DFT results

gaseous Ir(CO)3(NO)⁺, doublet, cation of: tricarbonyl(nitrosyl)iridium by ωB97X-D3(BJ) => highest Hirshfeld spin population on one carbonyl ligand 0.02, Hirshfeld spin population on the nitrosyl ligand 0.89
aqueous species SbF<sub>4</sub>(OH)<sub>2</sub>⁻, octahedral, S = 0 by ωB97M-V/SMD//B3LYP-D4 with no outer waters => lowest Wiberg bond order from Sb to F 0.48, highest Wiberg bond order from Sb to F 0.49, Wiberg bond order from Sb to hydroxide 0.65
non-crystalline Ga<sub>2</sub>O<sub>3</sub>, O atom (bonded to 3 Ga; 2.75 Å from the defect) at an O vacancy holding one H (charge +1; as H on metal; the missing O was bonded to 3 Ga; nearest metals Ga at 1.8 Å, Ga at 1.8 Å, Ga at 2.6 Å, Ga at 3.1 Å and Ga at 3.4 Å) by LAK on r2SCAN geometries (remark: such values missed their lab check; a learned potential made the glass) => quadrupole coupling C_Q of ¹⁷O 6.08 MHz
an isolated pair of neutral C and Ru atoms, lowest electronic state found, spin-unrestricted by scalar-relativistic r2SCAN => expectation value of S² (0.15 Å apart) 2.00, expectation value of S² (0.2 Å apart) 0.00, expectation value of S² (0.25 Å apart) 0.00, expectation value of S² (0.3 Å apart) 0.00, expectation value of S² (0.35 Å apart) 0.00, expectation value of S² (0.4 Å apart) 0.00
wurtzite ZnO with Mg on 33.3% of the cation sites, (0001) film at +3% biaxial strain, one quasi-random Zn32Mg16O48 cell, uniform polarization reversal through the layered hexagonal structure by HSE06 on r2SCAN+rVV10 geometries (remark: not checked against measurements) => switching barrier 91.6 meV per formula unit
tetragonal (P42/nmc) Hf0.5Zr0.5O2 with Cr on 12.5% of the cation sites and compensating vacancies on 3.12% of the O sites, stress-free, one quasi-random Hf14Zr14Cr4O62 cell by LDA (remark: the same calculation in r2SCAN+rVV10 missed its lab check; the tetragonal cell is distorted, and is tetragonal only on average) => mean static permittivity (at fixed strain) 27.5, lowest principal static permittivity (at fixed strain) 22.4, middle principal static permittivity (at fixed strain) 28.1, highest principal static permittivity (at fixed strain) 31.9
β-Si3N4(0001) with 6.0 NH2 and 6.0 NH per nm², band of the scissor of NH2 bonded to Si (6 modes per cell) at the reacting site after the step N-H* + MoCl5 → N-MoCl4* + HCl, 1.5 nm² cell by PBEsol (remark: such values missed their lab check in r2SCAN+rVV10; the product may have lower forms) => harmonic wavenumber (intensity-weighted mean) 1466 cm-1
F-doped amorphous In-Ga-O (one F_O, In:Ga = 1:2), O site, pre-defect bonds to Ga of 1.87/1.88/2.04 Å, E<sub>F</sub> = E<sub>C</sub>, vs. ½F<sub>2</sub> and ½O<sub>2</sub> by r²SCAN (remark: a learned potential made the glass; not checked against measurements; one site in one model) => formation energy (charge +1) -0.41 eV, formation energy (charge -1) 1.32 eV
hydroxylated HfO<sub>2</sub> (monoclinic) (-111), 2.3 terminal + 2.3 bridging OH/nm^2, reaction O-Hf(NMe2)3* + H2O → O-Hf(NMe2)2(OH)* + HNMe2 (co-reactant's ligand exchange; following O-H* + Hf(NMe2)4 → O-Hf(NMe2)3* + HNMe2; the grafted Hf is bonded to two O of the surface), 1.31 nm² slab cell by transition-state theory on HSE06-D3(BJ)//r2SCAN+rVV10 (remark: r2SCAN+rVV10 missed its lab check on barriers; the barrier may be largely the molecule's release from another site) => log10 of the rate of crossing the barrier in s⁻¹ (from the gas at 1 Torr, per free site, 300 °C) 0.1, log10 of the rate of crossing the barrier in s⁻¹ (from the gas at 1 Torr, per free site, 400 °C) 0.4, log10 of the rate constant of crossing the barrier in s⁻¹ (from the adsorbed state, 100 °C) -5.5, log10 of the rate constant of crossing the barrier in s⁻¹ (from the adsorbed state, 200 °C) -1.6, log10 of the rate constant of crossing the barrier in s⁻¹ (from the adsorbed state, 300 °C) 1.0, log10 of the rate constant of crossing the barrier in s⁻¹ (from the adsorbed state, 400 °C) 2.8
(111) face of molybdenum with one chlorine atom incorporated substitutionally in its first atomic layer, off-site relaxation of Cl by RPBE on rescaled rev-vdW-DF2 geometries (remark: the same calculation in rev-vdW-DF2 missed its lab check on pure metals; run without spin, though it may be magnetic; metastable, as the impurity lies lower away from the site) => substitution energy (Cl taken from gaseous HCl minus ½ H2, Mo returned to solid Mo) -0.71 eV, segregation energy (from the like site 5.2 Å deep, negative if this site is favored) -5.32 eV
bare (110) face of tungsten, HfCl4 adsorbed on a full inhibitor layer of N,N-dimethylaniline (bound by PhNMe2 → C8H10N* + ½ H2; 2.0 per nm²), less one molecule per cell,, lateral cell area: 1.48 nm² by transition-state theory on r2SCAN+rVV10 (remark: not checked against measurements; with estimated vibrations) => Arrhenius activation energy of molecular desorption (250 °C) 3.47 eV, log10 of the prefactor of molecular desorption in s⁻¹ (250 °C) 18.3, log10 of the rate constant of molecular desorption in s⁻¹ (150 °C) -23.0, log10 of the rate constant of molecular desorption in s⁻¹ (250 °C) -15.1, log10 of the rate constant of molecular desorption in s⁻¹ (350 °C) -9.7
gas-phase ion-pair formation e⁻ + SiF4(NHMe2) → SiF4⁻ + HNMe2⁺ + e⁻ by r2SCAN-D4//ωB97X-D3(BJ) (remark: not checked against measurements) => thermochemical threshold energy at 0 K 8.72 eV